Computed values

cubic Sc2O3 in Ia-3, Al migration by the interstitial mechanism, path: the lowest for long-range travel, charge +3
functional: r2SCAN meta-GGA
remark: a rival form or path lies close; not checked against measurements
lowest principal value of the saddle's elastic dipole less the ground state's orientation average (positive if it expands the crystal): -10.8 eV
middle principal value of the saddle's elastic dipole less the ground state's orientation average (positive if it expands the crystal): 0.1 eV
highest principal value of the saddle's elastic dipole less the ground state's orientation average (positive if it expands the crystal): 3.1 eV

α-Al2O3, complex formed by a Ge atom occupying an Al lattice site and a Si atom occupying an Al lattice site (GeAl–SiAl), charge +1, spin 1/2, about C1 symmetry, nucleus: O with 3 Al at 1.85 to 1.98 Å and 1 Ge at 1.95 Å, 1.95 Å from the atom with the most spin
functional: r2SCAN on HSE06 geometries
remark: this charge is never the stable one
quadrupole coupling eQVzz/h of ¹⁷O: 2.72 MHz
net spin on the atom (in its Voronoi cell): 0.127 electrons

bare 4H-polytype SiC(11-20), O atom (bonded to H and C) of intact adsorbed acetylacetone (enol), coverage = 0.93/nm2
functional: r2SCAN ΔSCF on r2SCAN+rVV10 geometries
remark: not checked against measurements; at best metastable, as a reacted form is lower
core-level O 1s binding-energy shift (relative to O bonded to H and C in gaseous Hacac): -1.76 eV
initial-state part of the O 1s shift (relative to O bonded to H and C in gaseous Hacac): 0.14 eV
final-state (screening) part of the O 1s shift (relative to O bonded to H and C in gaseous Hacac): -1.90 eV

O vacancy in the vicinity of the a-SiO2/a-Al2O3 interface, z = 3.2 Å into a-Al2O3 (z = 0 at interface 2), bonding neighbors: 3 Al
functional: HISS
remark: one site in one model; a metastable level in HSE06; not converged with the cell's size; the same calculation in HSE06 missed its lab check
transition level above valence band of amorphous Al2O3 (+1/0): 3.79 eV

baddeleyite-type HfO2, complex formed by a Ca atom occupying a Hf lattice site and F in an interstitial position (Ca_Hf–F_i), net charge -3 e
functional: r2SCAN meta-GGA
Bader charge of O (mean over 2 atoms 3.1 Å from the defect's centre): -1.35 e
Bader charge of Hf (one atom 3.2 Å from the defect's centre): 2.66 e
Bader charge of O (mean over 2 atoms 3.3 Å from the defect's centre): -1.33 e
Bader charge of O (mean over 2 atoms 3.6 Å from the defect's centre): -1.35 e
Bader charge of O (one atom 4.0 Å from the defect's centre): -1.27 e

single Cd atom on free-standing graphene with a double vacancy in its 555-777 reconstruction
functional: RPBE on r2SCAN+rVV10 geometries
remark: the same calculation in r2SCAN+rVV10 missed its lab check
binding energy (at its deepest site, against the free atom, positive if bound): -0.13 eV
energy relative to the free atom (at the transition state for passing through): 7.83 eV
energy relative to an adatom on the pristine sheet (at its deepest site): 0.01 eV
energy relative to an adatom on the pristine sheet (at the transition state for passing through): 7.71 eV

pristine (110) face of RuAl, ordered monolayer of the carboxylic acid C3H6O2 (R-COOH → RCOO* + ½ H2, R = ethyl), 3.19 molecules/nm², 2 per cell
functional: rev-vdW-DF2
remark: not checked against measurements; r2SCAN+rVV10's magnetism here may be an artefact
reaction energy per molecule (from the uncoated surface and the gas, negative if favourable): -1.44 eV
reaction energy per area (from the uncoated surface and the gas, negative if favourable): -4.6 eV/nm²
work function of the uncoated surface: 4.94 eV

bare, unpassivated (10-10) GaN, Cl atom (bonded to Ti, and to Ga of the surface; one of 4 alike) of intact adsorbed TiCl4, coverage = 1.01/nm2
functional: r2SCAN on r2SCAN+rVV10 geometries
remark: partly dissociated, with a bond stretched by over 18%
Bader charge of Cl (ground state): -0.62 e
Bader charge of Cl (with the core hole, counting its charge): 0.03 e
adsorbate's gain of Bader electrons with the core hole (which overstates the charge transfer): 0.30
range of the initial-state Cl 2p3/2 shifts over the like atoms (highest less lowest): 0.21 eV